Computed values

| Compound | Space group | Functional | Remark | Excess enthalpy over a mechanical mixture of Fm-3m NaCl and Fm-3m LiCl [meV/atom] |
|---|---|---|---|---|
| Na3LiCl4 | Pm-3m | PET-OMat-S (machine-learned potential) | doubtful: the cell and its end members may not have kept one structure | 25.20 |